formula, space group, method, longest Li–X distance (X = first-shell neighbor) [Å]
LiTaO3, Cmcm, PBEsol, 2.038